First-principles data

| compound | case | theory | remark | ZPE correction to the barrier [eV] |
|---|---|---|---|---|
| otherwise H-covered diamond(001)-2×1 | reaction Br* + H* → HBr(g) (recombinative desorption) at the two atoms of one dimer (C-Br and C-H), 1.01 nm² cell | r2SCAN+rVV10 | the saddle covers only part of the step; the saddle may be that of another motion; the surface rearranged as it relaxed | -0.17 |